crystal & space group & functional & states at the Fermi level [per eV per atom] \\
\hline
Sc$_6$GeTe$_2$Se$_3$ & C2/m & r2SCAN meta-GGA & 0.49 \\
Ni15RhZn4 & P4/mmm & r2SCAN meta-GGA & 0.69 \\
InPt$_2$Ca & P6$_3$/mmc & r2SCAN meta-GGA & 0.39 \\
CoYSi$_2$ & Cmcm & r2SCAN meta-GGA & 0.44 \\
Sc2HfGa9 & P4/mmm & r2SCAN meta-GGA & 0.36 \\
Zn$_4$PdCa$_2$Ge$_3$ & P-4m2 & r2SCAN meta-GGA & 0.29 \\
Sc6C3S2 & C2/m & r2SCAN meta-GGA & 0.31 \\
InCu$_2$Ba$_5$ & I4/mcm & r2SCAN meta-GGA & 0.87 \\
In$_5$YCa$_4$ & P4/mmm & r2SCAN meta-GGA & 0.43 \\
Re$_3$As$_7$ & Im-3m & r2SCAN meta-GGA & 0.58 \\
LiPd3Ga & Cmcm & r2SCAN meta-GGA & 0.25 \\
Ni$_{12}$Mg$_2$Si$_7$ & P-6 & r2SCAN meta-GGA & 0.46 \\
Ba8Bi6O21 & P-1 & r2SCAN meta-GGA & 0.11 \\
CaPt & P63/mmc & r2SCAN meta-GGA & 0.31 \\
Al$_{10}$Mg$_2$La & Fmmm & r2SCAN meta-GGA & 0.44 \\
Sn$_{13}$Ir$_4$Sm$_3$ & Pm-3n & r2SCAN meta-GGA & 0.34 \\
AlAg$_3$ & R3 & r2SCAN meta-GGA & 0.16 \\
HoPdBi & F-43m & r2SCAN meta-GGA & 0.006 \\
Al$_2$CoSi$_2$ & C2/m & r2SCAN meta-GGA & 0.26 \\
PdBi$_3$O$_7$ & C222$_1$ & r2SCAN meta-GGA & 0.42 \\
In$_2$Li$_3$ & R-3m & r2SCAN meta-GGA & 0.20 \\
Mn2Zn & Cmcm & r2SCAN meta-GGA & 0.56 \\
SrFe4Ge6 & I-42m & r2SCAN meta-GGA & 0.48 \\
Pd$_2$RhSc$_5$ & Pbam & r2SCAN meta-GGA & 0.65 \\